First-principles data

Compound & Space group & Case & Functional & Remark & Result \\
\hline
Mo(CO)₆(a) → Mo(CO)₅(a) + CO(a) on the molybdenum (110) surface & - & - & rev-vdW-DF2 & this method missed its lab check & activation barrier relative to the adsorbed reactant 0.08 eV; E$_{TS}$ relative to the gas-phase reactant -4.61 eV \\
(11$\bar{2}$2) TB in WC-type MoP & - & - & r2SCAN meta-GGA & not checked against measurements & W$_{sep}$ (to plain, relaxed crystal faces) 3.21 J m-2; bulk cleavage energy on the grain boundary planes 4.33 J m-2 \\
Pt(111) with 5.6 Cl per nm² on its terrace & - & etch step *PtCl3 + *Cl → PtCl4(g) (the Pt is an adatom, and takes Cl from the terrace), 1.07 nm² cell & r²SCAN+rVV10 & its electronic state is in doubt & zero-point vibrational energy correction to the activation barrier -0.01 eV \\
ZrHfO$_{4}$ & Pc, monoclinic & $\mathrm{v_{O}}$ defect, polar orthorhombic phase, Hf and Zr in alternate (001) planes, charge +2, on the O site with 2 Hf at 2.04 to 2.14 Å and 1 Zr at 2.17 Å, atom: Hf with 6 O at 2.04 to 2.17 Å, 2.3 Å from the defect & r²SCAN ΔSCF & such values missed their lab check, which had only other elements; the frozen core may make Hf's shifts 10 to 20% too large & Hf 4f core-level shift relative to the perfect crystal 0.47 eV; initial-state component of the hafnium 4f XPS chemical shift, referenced to the defect-free host 0.48 eV; final-state contribution to the Hf 4f core-level shift relative to the perfect crystal -0.01 eV \\